DFT results

GaN (wurtzite), Sc content 50% of cation sites, (0001)-oriented film at +1% biaxial strain, single Ga24Sc24N48 special quasirandom structure; DFT-PBEsol (remark: not checked against measurements); static dielectric constant in the c-plane, strain-clamped: 11.97; low-frequency dielectric constant for E ∥ c, clamped cell: 18.21
WOBr3* on W(110); optB88-vdW//rev-vdW-DF2 (remark: the same calculation in rev-vdW-DF2 missed its lab check on binding energies; a bond is so stretched that an adsorbate may be little more than its pieces; some starts fell apart, so it may be short-lived); Gibbs adsorption energy within the harmonic approximation at 200 °C and 10 Pa: -3.65 eV; Gibbs adsorption energy within the harmonic approximation at 300 °C and 10 Pa: -3.34 eV; Gibbs adsorption energy within the harmonic approximation at 400 °C and 10 Pa: -3.03 eV
the gas-phase reaction Hf(OEt)4 → HfH(OEt)3 + MeCHO; ωB97M-V//PBE0-D3(BJ) (remark: not checked against measurements); ΔH(298 K) of reaction: 218.6 kJ mol⁻¹; reaction Gibbs free energy at 298 K and 1 bar: 171 kJ mol⁻¹; reaction Gibbs free energy at 500 K and 1 bar: 135 kJ mol⁻¹; reaction Gibbs free energy at 700 K and 1 bar: 98 kJ mol⁻¹
HF/β-Si3N4(10-10) adsorption system with site densities of 4.5 per nm² for NH2 and 4.5 per nm² for NH, adsorbed without dissociation, 0.76/nm²; RPA+rSE@PBEsol//r2SCAN+rVV10 (remark: not checked against measurements); ΔE_ads (negative means binding): -0.77 eV
hydroxylated β-Ga2O3(010) slab carrying 5.8 bridging and 5.8 terminal OH groups per square nanometer, band of the O-H stretch of hydrogen-bonded OH bonded to Ga (2 modes per cell), A_cell = 1.4 nm²; rev-vdW-DF2; avg. bond length (stretching bonds): 0.988 Å
Co(O)H⁺ (rearranged) + H + 2e⁻ channel in the electron ionization of gas-phase Co(O)H2; r2SCAN-D4//ωB97X-D3(BJ) (remark: not checked against measurements; the double hybrid and the other functionals disagree; a species has a lower, rearranged form; the neutral has a lower form); thermochemical threshold E_th(0 K): 8.92 eV
bare Mo(110), full inhibitor layer of CF3C2H4SH (bound by CF3C2H4SH → C3H4SF3* + ½ H2), 1.54 nm² cell, 5.9 molecules per nm²; r2SCAN+rVV10 (remark: its electronic state is in doubt); mean d(S-Mo) of the bonds to the surface: 2.48 Å; mean net Bader charge of the largest adsorbed fragment per molecule: -0.63 e; supercell dipole moment change from the uninhibited surface, positive when the positive end points to the vacuum: -0.23 e Å
adatom of chlorine on the RuAl(100) surface terminated by aluminum atoms, Cl coverage 1.4 atoms/nm², lowest-energy site; r2SCAN+rVV10 on rescaled rev-vdW-DF2 geometries (remark: the same calculation in rev-vdW-DF2 missed its lab check on pure metals); adsorption energy (Cl taken from gaseous HCl minus ½ H2, negative if exothermic): -2.03 eV
reaction of adsorbed Al(CH3CH(CH2)CH3) with adsorbed H to form adsorbed Al and adsorbed CH3CH(CH3)CH3 on the Al/Co-terminated CoAl(110) surface; harmonic transition-state theory on r2SCAN+rVV10//rev-vdW-DF2 (remark: the same calculation in rev-vdW-DF2 missed its lab check on barriers; the slab's lower magnetic state isn't used); log10 of the forward reaction rate per site in s⁻¹ at unit coverages and 200 °C: -8.1; log10 of the forward reaction rate per site in s⁻¹ at unit coverages and 300 °C: -4.4; log10 of the forward reaction rate per site in s⁻¹ at unit coverages and 400 °C: -1.8; log10(k_rev/s⁻¹) at 300 °C, per site at unit coverages: 3.9
F⁻ formation from gaseous CF3CH2OCF2CHF2 by electron-induced ion-pair dissociation, leaving CHF2CFOCH2CF3⁺, parent molecule: 1,1,2,2-tetrafluoroethyl 2,2,2-trifluoroethyl ether; r2SCAN-D4//ωB97X-D3(BJ) (remark: not checked against measurements); thermochemical threshold E_th(0 K): 9.43 eV
fragmentation of an isolated Zr(GeH3)Cl3 molecule into ZrCl3⁻ and GeH3 upon electron attachment; B2GP-PLYP-D3(BJ)//ωB97X-D3(BJ) (remark: not checked against measurements; a ground state's spin is unsure; spin-contaminated); thermochemical threshold E_th(0 K): 1.18 eV
amorphous InGaZnO4 with a low mass density of 5.24 g cm⁻³, O atom (bonded to 1 In and 2 Ga; 2.55 Å from the defect) at an O vacancy holding one H (charge -1; as H on metal; the missing O was bonded to 2 Ga and 1 Zn; nearest metals Ga at 1.4 Å, Ga at 1.4 Å, Zn at 1.9 Å, Ga at 3.8 Å and In at 3.8 Å); LAK on r2SCAN geometries (remark: such values missed their lab check; a learned potential made the glass; metals trap two of the electrons, and in HSE06 such forms are almost never as stable as charge +1); ¹⁷O quadrupolar coupling constant C_Q: 4.78 MHz